First-principles data

| formula | system | method | remark | ¹⁷O C_Q [MHz] | quadrupolar asymmetry parameter ηQ |
|---|---|---|---|---|---|
| In-Ga-Zn oxide (amorphous, 2:1:1 metal atomic ratio) | O atom (bonded to 2 In, 1 Ga and 1 Zn at 1.93 to 2.28 Å), defect-free, melt-quenched sample 4 | r2SCAN | such values missed their lab check; a learned potential made the glass | 2.55 | 0.55 |